Computed values

At the rev-vdW-DF2 level, As2OS2 (C2/m) shows an atomic volume of 19.0 Å³/atom. According to GGA-PBEsol, CsInBr3 (P-1) has an atomic volume of 41.7 Å³/atom.